Simulation summary

According to SG4, SnSiGe2 (P3m1) (+4.5% uniaxial strain along [1-100]) (remark: doubtful: differences from other cells or methods may come from unequal k-meshes, smearings or other settings) has a lowest zone-centre optic mode frequency (negative when imaginary) of 31.94 1/cm.

According to PET-OMat-S (machine-learned potential), HfIrGe2 (P4/nmm) has a lowest zone-centre optic mode frequency (negative when imaginary) of 66.09 1/cm.

At the AM05 level, CaNbO3 (R-3c, no. 167) shows a density of states within about 0.4 eV of the Fermi energy of 0.324 states/eV per atom.

According to DFT-r2SCAN, SrSbBiO6 (P312) (+1.5% uniaxial strain along [11-20]) has a lowest zone-centre optic mode frequency (negative when imaginary) of 109.6 1/cm, a mean high-frequency relative permittivity of 3.691 and a directionally averaged long-wavelength refractive index of 1.921.

According to DFT-PBEsol, Na6In2As3P (Cm, no. 8) has a CBM effective mass of 0.07 m0.

At the DFT-HSE06 level, NbMo6 (R-3m, no. 166) shows a formation energy from the elements of -0.06 eV per atom.

According to sX-LDA, AuAgIn (P4/nmm) has a density of states within about 0.2 eV of the Fermi energy of 0.303 states/eV per atom.

According to DFT-HSE06, In4AlAs3Sb2 (R3m, no. 160) has a mean atomic volume of 29.9 Å3/atom.